Computed values

1. WS2 (dopant: Ta, doping density: 10^18.4/cm³, growth: 650 °C at anion share 0.3): VASP (PBEsol) (remark: an upper limit) log10 of the compensating charge concentration in cm⁻³ 12